At the r²SCAN+rVV10 level, GeC$_3$F (space group P$\bar{3}$m1) shows a calculated density of 2.81 g/cm³, an energy above the lowest-energy combination of other phases of 113 meV atom⁻¹, an atomisation energy per atom of 6.17 eV per atom and a DOS at the Fermi level of 0.06 per eV per atom.
At the DFT-r2SCAN level, V(OH)2 (space group P-3m1) shows a calculated density of 3.42 g/cm³, an energy above the lowest-energy combination of other phases of 132 meV atom⁻¹ and an atomisation energy per atom of 4.53 eV per atom.
According to r²SCAN+rVV10, CdBaSbF (space group P4/nmm) has a calculated density of 6.36 g/cm³, an energy above the lowest-energy combination of other phases of -37 meV atom⁻¹ and an atomisation energy per atom of 3.86 eV per atom.
According to DFT-r2SCAN, zincblende magnesium telluride has a calculated density of 3.73 g/cm³, an energy above the lowest-energy combination of other phases of -525 meV atom⁻¹ and an atomisation energy per atom of 3.05 eV per atom. When MgTe (phase not stated) is measured, the cohesive energy is 132 kcal/mol (four-coordinate structure). When MgTe (wurtzite, P63mc) is measured, the density is 3.86 g/cm³ (calculated (X-ray) density).
According to DFT-PBE, Al$_3$Pt$_4$Rh (space group Pbam) has a calculated density of 13.68 g/cm³, an energy above the lowest-energy combination of other phases of 2 meV atom⁻¹, an atomisation energy per atom of 5.68 eV per atom and a DOS at the Fermi level of 0.24 per eV per atom.
According to DFT-r2SCAN, CsU2Se6 (space group Immm) has a calculated density of 6.68 g/cm³, an energy above the lowest-energy combination of other phases of -11 meV atom⁻¹, an atomisation energy per atom of 4.38 eV per atom and a DOS at the Fermi level of 0.13 per eV per atom.
At the DFT-r2SCAN level, In$_2$AuNa (space group Cmcm) shows a calculated density of 8.07 g/cm³, an atomisation energy per atom of 2.71 eV per atom and a DOS at the Fermi level of 0.31 per eV per atom.
According to DFT-r2SCAN, ilmenite-type calcium metaplumbate has a calculated density of 6.78 g/cm³, an energy above the lowest-energy combination of other phases of -20 meV atom⁻¹ and an atomisation energy per atom of 4.65 eV per atom.